Calculated properties

1. Bi<sub>3</sub>SbTe<sub>6</sub> (space group R-3m), copper interstitial, atomically ordered alloy: DD-RSH-CAM Cu–Te nearest-neighbour bond length for charge +1 2.61 Å